Na2PdH6 (Fm-3m) / optB88-vdW / average electron effective mass 0.44 m₀
Pb2Sn2CaS5 (Imm2) / PBEsol / maximum zone-centre vibrational frequency of the computational cell 247.7 cm-1